DFT results

## β-gallium oxide, defect pair of Li at the Ga position and Li at the Ga position (Li_Ga–Li_Ga)
r2SCAN meta-GGA results
(0/-) CTL above the VBM: 0.90 eV
(-/3-) CTL above the VBM: 1.31 eV

## cubic indium germanate, Sn at the In position (Sn_In)
r²SCAN with HSE06 band edges results
remark: further charges may be stable
number of unpaired electrons in the +1 charge state: 0.00
number of unpaired electrons in the 0 charge state: 1

## FeSc6Sb2 in P-62m, (0001) surface, Sc3Sb2-terminated, with Sc3Fe beneath
r2SCAN meta-GGA results
workfunction: 3.52 eV

## MoLa2O6 in I41/acd, missing La atom (v_La), at the chemical potential limit most favorable to the defect
r²SCAN with HSE06 band edges results
charge-state +3 formation energy (E_F at the VB maximum): 2.07 eV
charge-state +2 formation energy (E_F at the VB maximum): 2.56 eV
charge-state +1 formation energy (E_F at the VB maximum): 3.74 eV
charge-state 0 formation energy (E_F at the VB maximum): 5.16 eV
charge-state -2 formation energy (E_F at the VB maximum): 8.74 eV
charge-state -3 formation energy (E_F at the VB maximum): 10.38 eV